gas-phase reaction Cu(P(CH3)3)Cp → CuCp + P(CH3)3 by a collision-limit estimate on r²SCAN-D4//PBE0-D3(BJ) with Lindemann falloff (remark: not checked against measurements) → log10(k_max / s⁻¹) at 300 °C in 100 Pa N2, with k_max an upper bound on the rate constant -5.7
the gas-phase reaction HfCpCl3 → HfCpCl2 + Cl by a collision-limit estimate on r²SCAN-D4//PBE0-D3(BJ) with Lindemann falloff (remark: not checked against measurements) → log10(k_max / s⁻¹) at 300 °C in 100 Pa N2, with k_max an upper bound on the rate constant -27.9
gas-phase reaction CH2CCHNH2 → CHCCHNH2 + H by a collision-limit estimate on PBE0-D3(BJ) with Lindemann falloff (remark: not checked against measurements) → log10(k_max / s⁻¹) at 300 °C in 100 Pa N2, with k_max an upper bound on the rate constant -14.5
the gas-phase reaction CH3CH2N(CH3)CH3 → N(CH3)2 + C2H5 by a collision-limit estimate on CCSD(T)//PBE0-D3(BJ) with Lindemann falloff (remark: not checked against measurements) → log10(k_max / s⁻¹) at 300 °C in 100 Pa N2, with k_max an upper bound on the rate constant -9.4
gas-phase reaction RuH2(PF3)4 → RuH2(PF3)3 + PF3 by a collision-limit estimate on ωB97M(2)//PBE0-D3(BJ) with Lindemann falloff (remark: not checked against measurements) → log10(k_max / s⁻¹) at 300 °C in 100 Pa N2, with k_max an upper bound on the rate constant 1.3
gas-phase reaction CuO → Cu + O by a collision-limit estimate on CCSD(T)//PBE0-D3(BJ) with Lindemann falloff (remark: not checked against measurements; a large T1 diagnostic; the program warned about an electronic state) → log10(k_max / s⁻¹) at 300 °C in 100 Pa N2, with k_max an upper bound on the rate constant -17.8
the gas-phase reaction BH2N(C(CH3)(NCH3))(CH3) → CH3NC(CH3)NCH2 + BH3 by transition-state theory on ωB97M-V//PBE0-D3(BJ) with Lindemann falloff (remark: this method missed its lab check on main-group rates; the saddle lies below the separated products) → log10(k_max / s⁻¹) at 300 °C in 100 Pa N2, with k_max an upper bound on the rate constant -5.6